First-principles data

Calculations on a Ga atom (bonded to 5 O; 3.69 Å from the defect) at an O vacancy holding one H (charge -1; as H on metal; the missing O was bonded to 2 Ga; nearest metals Ga at 1.9 Å, Ga at 2.3 Å, Zn at 2.6 Å, Ga at 2.9 Å and Zn at 3.0 Å) in amorphous In-Ga-Zn oxide (In:Ga:Zn = 1:4:1) with r²SCAN (remark: not checked against measurements; a learned potential made the glass; metals trap two of the electrons, and in HSE06 such forms are almost never as stable as charge +1; without the cell's charged background, about 0.2 eV higher per unit of positive charge; with the core hole its sign may differ) yield an initial-state contribution to the Ga 1s binding energy shift from the average over Ga atoms in the defect-free film of -0.04 eV and an initial-state ΔBE(Ga 1s) vs. the same atom without the defect of -0.01 eV.

Calculations on a surface Zr atom (bonded to 6 O, and to N of the adsorbate; 1.2 Å below the adsorbate-free surface's top heavy atom) beside the adsorbed product of the step O-Zr(C5H5)(NMe2)2* → O-Zr(C5H5)(NMeCH2)* + HNMe2 (earlier: ZrCp(NMe2)3 binds at O-H and loses NMe2 as HNMe2) on OH-terminated m-ZrO2(-111) (4.5 bridging OH nm⁻²) (θ = 0.75 nm⁻²) with r²SCAN ΔSCF on r²SCAN+rVV10 geometries (remark: its lab check passed, but had no case like this; the product may have lower forms; less sure, as electrons probably drifted into a level that the hole pulls down; less sure for a transition metal in a compound) yield a Zr 3d5/2 BE shift from the substrate signal of 0.02 eV and a core-hole screening contribution to the Zr 3d5/2 BE shift relative to the substrate signal of -0.08 eV.